Simulation summary

We ran DFT (PBE) on Li₂AgAuPd₂O₄ (No. 25) (+1% biaxial strain in the (100) plane) and found that its energy relative to the unstrained structure is 0.856 meV atom⁻¹ and its mean biaxial stress (tension positive) is 1.314 GPa.
When Au₂CuSn₃ (No. 12) (+1.5% biaxial strain in the (001) plane) is calculated with PET-MAD-S 1.6 (machine-learned potential), the energy relative to the unstrained structure is 3.005 meV atom⁻¹ and the mean biaxial stress (tension positive) is 1.475 GPa.
When Sr₂BiNbO₆ (No. 87) (at 2.5 GPa) is calculated with DFT (PBEsol), the hole effective mass mh* harmonically averaged over directions is 0.420 m_0.
We ran GW (G0W0 from PBE) on perovskite KMgF₃ (No. 221) (-1.5% uniaxial strain along [110]) and found that its computed direct gap Eg,dir is 11.71 eV.